First-principles data

Formula; Symmetry; Case; Theory; Remark; Result
Al2 Ir3 Mo1; P4/mmm; (110) facet, 4.1 Å thick layer; vdW-DF3-opt1; doubtful; density of states N(E) averaged over approximately EF ± 0.2 eV 1.001 states/eV per atom
Ag1 Cu1 Ni1 Sn1; Ama2; (010) facet, 8.9 Å thick layer; r2SCAN; -; work function Φ 4.41 eV
Cd3 Mg2 Se2 Te3; Imm2; (100) facet, 6.7 Å thick layer; PBEsol; doubtful: the cells may differ in a second way, such as a distortion that only some of them made, so their differences needn't come from the stated change; γ_surf 0.35 J m-2
U2Ru2Sn; P4/mbm; (100) surface, 3.7 Å film; mBEEF; -; density of states N(E) averaged over approximately EF ± 0.2 eV 2.971 states/eV per atom